Calculations on an Ag(111)/Hf-ended SrHfO3(010) stack with r²SCAN+rVV10 (remark: this method failed a lab check: a work of adhesion's change between two substrates) yield an interfacial work of separation of 0.92 J m-2, an interfacial work of adhesion (bounded above by 2γ of the metal) of 0.92 J m-2 and an equilibrium wetting angle θeq of 105 deg.
With r²SCAN+rVV10, we obtain for R-3m Ca2Pt3O8(0001) on R-3 MgPSe3(0001) an interfacial work of separation of 0.42 J m-2, a minimum distance across the interface d_min of 3.20 Å and an interface dipole Δ of 1.43 eV.
With r²SCAN+rVV10, we obtain for Nb5Ge3(101) [I4/mcm] grown on TaSb2(001) [C2/m] an interfacial work of separation of 3.71 J m-2, a minimum distance across the interface d_min of 2.57 Å and a contact potential of 0.02 eV.
Calculations on Co2Si(001) [Pnma] grown on PtSe2(0001) [P-3m1] with r²SCAN+rVV10 yield an interfacial work of separation of 1.29 J m-2, a minimum distance across the interface d_min of 2.20 Å and a contact potential of -0.10 eV.
With r²SCAN+rVV10, we obtain for a Pt3Sn(111)/polar orthorhombic hafnia-structured ZrO2(210) stack (remark: this method failed a lab check: a work of adhesion's change between two substrates) an interfacial work of separation of 1.28 J m-2, an interfacial work of adhesion (bounded above by 2γ of the metal) of 1.28 J m-2 and an equilibrium wetting angle θeq of 105 deg.
With r²SCAN+rVV10, we obtain for P4/mmm TiAl(110) on Cc Ga2Se3(010) (remark: this method failed a lab check: work of separation) an interfacial work of separation of 1.45 J m-2.
With r²SCAN+rVV10, we obtain for Mo2N(101) [I4_1/amd] grown on ScAlN2(100) [Pmc2_1] [wurtzite (11-20)] (remark: this method failed a lab check: work of separation) an interfacial work of separation of 3.32 J m-2.
With r²SCAN+rVV10, we obtain for Fd-3m YNi2(111) on R-3c Ti2O3(0001) an interfacial work of separation of 3.46 J m-2, a minimum distance across the interface d_min of 2.27 Å and a contact potential of -0.17 eV.
With r²SCAN+rVV10, we obtain for MnIr(110) [P4/mmm] grown on TiSi2(021) [Cmcm] an interfacial work of separation of 4.47 J m-2, a minimum distance across the interface d_min of 2.26 Å and a contact potential of -0.01 eV.
Calculations on P63/mmc InGaO3(0001) on Pnma Na2S5(110) with r²SCAN+rVV10 yield an interfacial work of separation of 0.47 J m-2, a minimum distance across the interface d_min of 2.27 Å and an interface dipole Δ of 0.83 eV.
Calculations on Pt2Si(100) [I4/mmm] grown on TaMoN(001) [P4/nmm] with r²SCAN+rVV10 yield an interfacial work of separation of 2.03 J m-2, a minimum distance across the interface d_min of 2.57 Å and a contact potential of 2.66 eV.
Calculations on ScAl3(100) [Pm-3m] grown on CaGeN2(100) [I-42d] with r²SCAN+rVV10 (remark: this method failed a lab check: work of separation) yield an interfacial work of separation of 2.67 J m-2.
With r²SCAN+rVV10, we obtain for a Ni(111)/brookite-structured TiO2(110) stack (remark: this method failed a lab check: a work of adhesion's change between two substrates) an interfacial work of separation of 1.13 J m-2, an interfacial work of adhesion (bounded above by 2γ of the metal) of 1.13 J m-2 and an equilibrium wetting angle θeq of 123 deg. As measured, Ni on TiO2 has a work of adhesion of 1.76 J/m² (liquid metal, sessile drop).
Calculations on P42/mnm GeO2(101) on P63/mmc BN(0001) with r²SCAN+rVV10 yield an interfacial work of separation of 0.36 J m-2, a minimum distance across the interface d_min of 2.91 Å and an interface dipole Δ of 0.18 eV.
Calculations on a Hf(0001)/NbB(010) stack with r²SCAN+rVV10 yield an interfacial work of separation of 4.32 J m-2, an interfacial work of adhesion (bounded above by 2γ of the metal) of 4.32 J m-2, an equilibrium wetting angle θeq of 7 deg and an interfacial separation of 2.15 Å.
Calculations on Bi(0001) on WSi2(101) (molybdenum disilicide structure) with r²SCAN+rVV10 yield an interfacial work of separation of 0.90 J m-2, an interfacial work of adhesion (bounded above by 2γ of the metal) of 0.62 J m-2, an equilibrium wetting angle θeq of 0 deg and an interfacial separation of 1.94 Å.